Computed values

Q: What does r²SCAN give for an In atom (neighbours O at 2.15, 2.20, 2.20, 2.25, 2.25 and 2.26 Å; nearest metal Zn at 2.99 Å; 5.7 Å from the defect) at an O vacancy holding one H (charge 0; as H on metal; the missing O was bonded to 2 In and 1 Zn; nearest metals Zn at 1.9 Å, In at 2.1 Å, In at 2.9 Å, In at 3.2 Å and In at 3.4 Å) in In-Zn-O in the amorphous phase (In:Zn at. ratio 1:1) (remark: a learned potential made the glass; it may ionize in a larger cell; this form is never the stable one in HSE06)?
A: The s contribution to the local spin moment in the PAW sphere is 0.003 electrons, the on-site p spin magnetisation within the PAW radius is 0.000 electrons and the n$_{d}$↑ − n$_{d}$↓ in the atom's PAW sphere is 0.000 electrons.

Q: What does HSE06 + transition-state theory with r2SCAN prefactors give for interstitial O in amorphous In-Ga-Zn-O with an In:Ga:Zn atomic ratio of 1:3:2 (mean of the values at the individual sites) (remark: a learned potential made the glass; not checked against measurements; it may sooner change its charge at most sites; a lower hop is often missed)?
A: The log10 of the lowest-barrier rate, s⁻¹, for relocating the O-O bond onto another O pair, charge state 0, T = 100 °C is -6.3, the log10 of the lowest-barrier rate, s⁻¹, for relocating the O-O bond onto another O pair, charge state 0, T = 250 °C is -0.8 and the log10 of the lowest-barrier rate, s⁻¹, for relocating the O-O bond onto another O pair, charge state 0, T = 400 °C is 2.2.

Q: What does rev-vdW-DF2 give for an ordered monolayer of the carboxylic acid C13H10O2 (R-COOH → RCOO* + H*, R = biphenyl-4-yl, H* on a surface anion) on clean wurtzite ZnO(10-10) (2.98 molecules per square nanometre, with 1 in the computational cell) (remark: this kind of calculation missed its lab check; such tilts were far too large)?
A: The polar angle of the tail axis measured from the substrate normal is 49 °.

Q: What does r2SCAN on r2SCAN+rVV10 geometries give for a surface Co atom (bonded to 9 Co, and to F of the adsorbate; level with the adsorbate-free surface's top heavy atom; one of 6 alike) beside the adsorbed product of the step WF5* → WF4* + F* (earlier: WF6 dissociates at its bond to F) on clean Co(0001) (adsorbate coverage of 1.19 per nm²) (remark: the product may have lower forms)?
A: The ground-state q$_{Bader}$(Co) is 0.22 e, the final-state partial charge on Co from Bader analysis, including the charge of the core hole is 0.07 e, the ground-state spin moment on the cobalt atom is 1.95 Bohr magnetons, the local spin moment of Co in the presence of the core hole is 0.60 Bohr magnetons and the range of initial-state Co 2p3/2 core-level shifts among like atoms (max − min) is 0.11 eV.

Task: estimate the HISS result for near-interfacial V_O defect with one H atom added, a-ZrO$_{2}$ on a-SiO$_{2}$ (1.2 Å from interface 1 on the amorphous ZrO$_{2}$ side) (remark: one site in one model; the passivant doesn't stay bonded at the defect; includes a wider rearrangement of the stack; an unsure charge correction; its depth differs with its charge; the same calculation in HSE06 missed its lab check).
Answer: defect level (+3/+1) above E$_{V}$ of a-ZrO$_{2}$ 4.29 eV

Q: What does r2SCAN+rVV10 give for isolated Nb atom on a suspended pristine 1T-SnS$_{2}$ monolayer (remark: this method missed its lab check; may not be converged; a lower state that displaces an atom of the sheet isn't counted)?
A: The depth of the deepest binding site below the free-atom energy (positive if bound) is 5.49 eV and the energy relative to bulk Nb at its deepest site is 1.27 eV.

Task: estimate the GGA-PBEsol result for an α-In2Se3-type monolayer of AlGaSSe2 (Se-Al-S-Ga-Se from the bottom) (the polar form is the one with its fourfold metal below, in the reversed form with its fourfold metal above, on the polar form's lattice) (remark: not checked against measurements).
Answer: energy of the valence band top measured from the vacuum level above -4.690 eV and E$_{CBM}$ − E$_{vac}$ (top side) -3.436 eV

Q: What does DD-PBE0 give for F on O's site in amorphous In-Zn oxide (In:Zn = 5:1) (remark: a learned potential made the glass; not checked against measurements; a lower hop is often missed; one hop doesn't show how mobile it is; the sites that gave a value needn't be typical)?
A: The spread (standard deviation) across sites of the lowest one-hop diffusion barrier of F, charge +1 is 0.52 eV.